splitting of surface-bound SiH into adsorbed hydrogen and silicon atoms on Pt(111)
functional: r²SCAN+rVV10//rev-vdW-DF2
remark: the same calculation in rev-vdW-DF2 missed its lab check
forward barrier Ea,fwd, referenced to the adsorbed reactant: 0.86 eV

the reaction Al(iPr-amd)(CH3)2* → Al(iPr-amd)(CH3)* + CH3* on Al-terminated Ni2Al3(10-11), iPr-amd: N,N'-diisopropylacetamidinate
functional: optB88-vdW//rev-vdW-DF2
remark: the same calculation in rev-vdW-DF2 missed its lab check; the barrier may be too low, as DFT didn't follow the whole path; the barrier may be far too high, as the path may not begin at the reactant's lowest pose
forward barrier Ea,fwd, referenced to the adsorbed reactant: 0.73 eV
transition-state energy referenced to the vapour-phase reactant: -1.16 eV